Simulation summary

germanium (#139) | GGA-PBE (remark: doubtful) | elastic constant C44 31.15 GPa | Poisson's ratio (Hill average) 0.213 | Vickers hardness (empirical estimate) 4.825 GPa | longitudinal speed of sound in a polycrystal 4.347 km/s | transverse speed of sound in a polycrystal 2.625 km/s | elastic Debye temperature 291.6 K [observed: Ge (Fd-3m): Poisson's ratio = 0.27 (298 K), microindentation hardness = 7.644 GPa; Ge (cubic, Fd-3m): longitudinal speed of sound = 5.295 km/s (0 K), transverse speed of sound = 3.207 km/s (0 K); Ge (diamond structure, Fd-3m): Debye temperature = 370 K (approximate value)]
Cs2CdS2O6 (#166) | SevenNet-0+D3(BJ) (machine-learned potential) | elastic constant C44 5.68 GPa | Poisson's ratio (Hill average) 0.378 | longitudinal speed of sound in a polycrystal 2.986 km/s | transverse speed of sound in a polycrystal 1.324 km/s | elastic Debye temperature 171.9 K
fcc ruthenium | GGA-PBE | elastic constant C44 250.4 GPa | Poisson's ratio (Hill average) 0.252 | longitudinal speed of sound in a polycrystal 6.883 km/s | transverse speed of sound in a polycrystal 3.963 km/s | elastic Debye temperature 544.3 K [observed: Ru (P63/mmc): longitudinal speed of sound = 6530 m/s; Ru (hcp, P63/mmc): Poisson's ratio = 0.25, transverse speed of sound = 3740 m/s; Ru (hexagonal, P63/mmc): Debye temperature = 600 K (approximate)]
TiCu (P-6m2) | EAM (force field) (remark: doubtful: it relaxed to a cell whose proportions differ from the given one's by over 8%) | elastic constant C44 37.02 GPa | Poisson's ratio (Hill average) 0.345 | longitudinal speed of sound in a polycrystal 4.795 km/s | transverse speed of sound in a polycrystal 2.334 km/s | elastic Debye temperature 316.1 K [observed: Cu0.5Ti0.5 (alloy, amorphous): Debye temperature = 326 K (calorimetric, melt-spun ribbon, from low-temperature T^3 term, pulse calorimetry); TiCu (amorphous): Poisson's ratio = 0.36 (293 K)]
Ba2SnZrO6 (P4/mmm) | SevenNet-l3i5 (machine-learned potential) | elastic constant C44 84.89 GPa
Zr2Ge2PBr (P4mm) | PET-MAD-S 1.6 (machine-learned potential) | elastic constant C44 68.38 GPa | Poisson's ratio (Hill average) 0.241 | longitudinal speed of sound in a polycrystal 5.402 km/s | transverse speed of sound in a polycrystal 3.154 km/s | elastic Debye temperature 390.3 K
Ga3SbPAs (#156) | PET-OMAD-S+D3(BJ) (machine-learned potential) | elastic constant C44 30.81 GPa | Poisson's ratio (Hill average) 0.276 | Vickers hardness (empirical estimate) 5.258 GPa | longitudinal speed of sound in a polycrystal 4.612 km/s | transverse speed of sound in a polycrystal 2.566 km/s | elastic Debye temperature 299.8 K
MnCdSeTe (P3m1) | PET-OMat-S (machine-learned potential) | elastic constant C44 2.65 GPa | Poisson's ratio (Hill average) 0.430
Hf3Zr2C4N (#160) | SevenNet-l3i5 (machine-learned potential) | elastic constant C44 155.0 GPa | Poisson's ratio (Hill average) 0.237 | longitudinal speed of sound in a polycrystal 6.478 km/s | transverse speed of sound in a polycrystal 3.801 km/s | elastic Debye temperature 538.2 K
Sr2TiMnO6 (#123) | MACE-MPA-0 (machine-learned potential) | elastic constant C44 96.52 GPa
RuNbCN (#187) | PET-OMAD-S (machine-learned potential) | elastic constant C44 37.61 GPa | Poisson's ratio (Hill average) 0.407 | longitudinal speed of sound in a polycrystal 6.537 km/s | transverse speed of sound in a polycrystal 2.590 km/s | elastic Debye temperature 383.7 K
Sc3Tl (#221) | LDA+U | elastic constant C44 38.92 GPa | Poisson's ratio (Hill average) 0.304 | longitudinal speed of sound in a polycrystal 4.201 km/s | transverse speed of sound in a polycrystal 2.231 km/s | elastic Debye temperature 267.9 K